First-principles data

S adsorbed on clean Ni(100), coverage 8.3 nm⁻², 0.96 nm² cell / RPBE//r2SCAN+rVV10 (remark: its electronic state is in doubt; r2SCAN+rVV10 missed its lab check on level shifts) / Φ 4.97 eV / change in surface work function compared with the surface before modification 0.20 eV
CH3COCHCOCH3 adsorbate layer on the molybdenum (321) surface, 1.67 nm² cell, acac: acetylacetonate / rev-vdW-DF2 (remark: a forced packing, past saturation) / electron work function at a surface coverage of 4.2 nm⁻² 2.52 eV / average net Bader charge on each adsorbate at 4.2 nm^-2 -1.00 e / electron work function at a surface coverage of 4.8 nm⁻² 2.99 eV / average net Bader charge on each adsorbate at 4.8 nm^-2 -0.93 e / electron work function at a surface coverage of 5.4 nm⁻² 2.87 eV / average net Bader charge on each adsorbate at 5.4 nm^-2 -0.97 e
Pd on Mo(100) in pseudomorphic registry, 2 monolayers / r2SCAN+rVV10 (remark: the slab's magnetism may be an artefact) / Φ 4.59 eV / d_min(first layer–Mo_sub) 2.63 angstrom / average Bader charge of the first-layer atoms -0.42 e / size of the outermost atomic layer's Hirshfeld spin moment, per atom 0.01 μ_B / E_d − E_F of the surface layer -1.73 eV
CH₃C-covered Si-terminated HfSi(210) surface (cell axes b < c < a), 1.07 nm² cell / rev-vdW-DF2 / electron work function at a surface coverage of 8.4 nm⁻² 3.62 eV / average net Bader charge on each adsorbate at 8.4 nm^-2 -1.50 e / electron work function at a surface coverage of 9.4 nm⁻² 3.71 eV / average net Bader charge on each adsorbate at 9.4 nm^-2 -1.48 e / electron work function at a surface coverage of 10.3 nm⁻² 3.64 eV / average net Bader charge on each adsorbate at 10.3 nm^-2 -1.49 e
pseudomorphic Re on a WSe₂ monolayer, 2 monolayers / r2SCAN+rVV10 / Φ 4.59 eV / d_min(first layer–Se_sub) 2.60 angstrom / average Bader charge of the first-layer atoms 0.15 e / size of the outermost atomic layer's Hirshfeld spin moment, per atom 0.00 μ_B / E_d − E_F of the surface layer -1.33 eV
MoP (P-6m2), free-standing 1.12 nm thick (10-10) film, 8 atomic layers, unlike faces with the top one P-terminated / r²SCAN (remark: this method missed its lab check on elements' work functions) / work function Φ averaged over both faces 4.77 eV
NH₃ adlayer on the Al-terminated RuAl(100) surface, 1.07 nm² cell / rev-vdW-DF2 (remark: at best metastable in rev-vdW-DF2; the program warned about an electronic state) / electron work function at a surface coverage of 8.4 nm⁻² 2.55 eV / average net Bader charge on each adsorbate at 8.4 nm^-2 -0.27 e
pseudomorphic Al on W(110), 2 monolayers / r2SCAN+rVV10 / Φ 4.27 eV / d_min(first layer–W_sub) 2.69 angstrom / average Bader charge of the first-layer atoms 0.55 e / size of the outermost atomic layer's Hirshfeld spin moment, per atom 0.00 μ_B
one Li atom on suspended graphene with a hexa-vacancy comprising one hexagonal ring, where it lands, in a periodic sheet of 66 atoms / r2SCAN+rVV10 / work function on the adatom side of the sheet 4.35 eV
CO adlayer on the Si-terminated TaSi₂(101̄2) surface, 1.53 nm² cell / rev-vdW-DF2 (remark: lies above a mixture of thinner and denser layers in rev-vdW-DF2) / electron work function at a surface coverage of 7.9 nm⁻² 5.96 eV / average net Bader charge on each adsorbate at 7.9 nm^-2 -0.55 e
Sb adatom on porous free-standing graphene lacking one six-atom ring, with 6 in-plane N atoms taking the place of the rim atoms, where it lands, in a periodic sheet of 66 atoms / r2SCAN+rVV10 / work function on the adatom side of the sheet 4.08 eV
SiH₃ adsorbed on Si/Ti-terminated Ti₅Si₃(0001), 1.44 nm² cell / rev-vdW-DF2 (remark: the program warned about an electronic state) / electron work function at a surface coverage of 6.3 nm⁻² 4.49 eV / average net Bader charge on each adsorbate at 6.3 nm^-2 -0.49 e
nickel monosilicide (No. 62), free-standing 1.84 nm thick (010) film, 11 atomic layers, with 3.5 H atoms/nm² adsorbed in an ordered layer on the top face / PBEsol on rescaled r2SCAN geometries (remark: this method missed its lab check on elements' work functions) / work function Φ averaged over both faces 4.80 eV
Co on Ni(100) in pseudomorphic registry, 3 monolayers / r2SCAN+rVV10 / Φ 4.51 eV / d_min(first layer–Ni_sub) 2.46 angstrom / average Bader charge of the first-layer atoms 0.08 e / size of the outermost atomic layer's Hirshfeld spin moment, per atom 1.95 μ_B / E_d − E_F of the surface layer -1.76 eV
an adlayer of atomic Al on Rh(211), 1.07 nm² cell / rev-vdW-DF2 (remark: lies above a mixture of thinner and denser layers in rev-vdW-DF2) / electron work function at a surface coverage of 9.4 nm⁻² 4.46 eV / average net Bader charge on each adsorbate at 9.4 nm^-2 1.20 e / electron work function at a surface coverage of 12.2 nm⁻² 4.36 eV / average net Bader charge on each adsorbate at 12.2 nm^-2 1.13 e / electron work function at a surface coverage of 13.1 nm⁻² 4.51 eV / average net Bader charge on each adsorbate at 13.1 nm^-2 1.07 e
cobalt monoaluminide (No. 221), free-standing 0.8 nm thick (110) film, 4 atomic layers, with 8.9 O atoms/nm² adsorbed in an ordered layer on the top face / RPBE on rescaled PBEsol geometries (remark: this method missed its lab check on elements' work functions) / work function Φ averaged over both faces 5.19 eV
single Cr adatom on a free-standing pristine 1T-TiS₂ monolayer, where it lands, in a periodic sheet of 48 atoms / r2SCAN+rVV10 / work function on the adatom side of the sheet 5.26 eV
Re on Al(111) in pseudomorphic registry, 3 monolayers / r2SCAN+rVV10 / Φ 4.88 eV / d_min(first layer–Al_sub) 2.68 angstrom / size of the outermost atomic layer's Hirshfeld spin moment, per atom 0.00 μ_B / E_d − E_F of the surface layer -0.51 eV
Pd2Si (P-62m), free-standing 0.58 nm diameter [2-1-10] nanowire, 12 atoms per repeat, as Pd8Si4 / PBEsol on rescaled r2SCAN geometries (remark: this method missed its lab check on elements' work functions; partly reconstructed from the ideal cut; counted from a Fermi level inside its gap) / work function Φ 4.54 eV
adlayer of COD on Ru(0001), 1.02 nm² cell, cod: 1,5-cyclooctadiene / rev-vdW-DF2 / electron work function at a surface coverage of 1.0 nm⁻² 3.90 eV / average net Bader charge on each adsorbate at 1.0 nm^-2 -0.56 e / electron work function at a surface coverage of 2.0 nm⁻² 3.60 eV / average net Bader charge on each adsorbate at 2.0 nm^-2 -0.48 e / electron work function at a surface coverage of 2.9 nm⁻² 3.43 eV / average net Bader charge on each adsorbate at 2.9 nm^-2 -0.46 e
Ir (Fm-3m), free-standing 0.97 nm diameter [110] nanowire, 14 atoms per repeat / RPBE on rescaled r2SCAN geometries (remark: this method missed its lab check on elements' work functions) / work function Φ 5.09 eV
Ni on Cu(111) in pseudomorphic registry, 2 monolayers / r2SCAN+rVV10 / Φ 4.85 eV / d_min(first layer–Cu_sub) 2.50 angstrom / average Bader charge of the first-layer atoms 0.03 e / size of the outermost atomic layer's Hirshfeld spin moment, per atom 0.83 μ_B / E_d − E_F of the surface layer -1.80 eV
1 ML H(fcc)/Co(0001), 0.84 nm² cell / r2SCAN+rVV10 / Φ 4.83 eV
Ni adatom on a free-standing 1H-TaS₂ monolayer containing a single top-layer S vacancy, where it lands from above, in a periodic sheet of 47 atoms / rev-vdW-DF2 / work function on the adatom side of the sheet 5.93 eV